| formula | symmetry | system | functional | remark | lattice thermal conductivity along the most conductive direction at 600 K (BTE, r2SCAN+U) [W/m-K] | r2SCAN+U BTE mean phonon thermal conductivity at 600 K neglecting phonon-isotope scattering [W/m-K] | r2SCAN+U phonon thermal conductivity in the a direction at 600 K from Boltzmann transport theory [W/m-K] | lattice contribution to the thermal conductivity along b at 600 K (Peierls–Boltzmann equation, r2SCAN with a Hubbard U correction) [W/m-K] | lattice thermal conductivity along the c axis at 600 K (BTE, r2SCAN+U) [W/m-K] |
|---|---|---|---|---|---|---|---|---|---|
| SrV2O5 | No. 59 | temperature: 600 | r²SCAN+U | without scattering by spins | 5.03 | 3.76 | 5.03 | 3.84 | 2.38 |